crystal & symmetry & case & method & result \\
\hline
La₂PHBr₂ & #156 & spin-unpolarized & r2SCAN+rVV10 & ΔEf -1.8 eV per atom \\
Ca₃AgAu₂P₃ & #194 & - & DFT (r2SCAN) & V/N 21 Å3/atom \\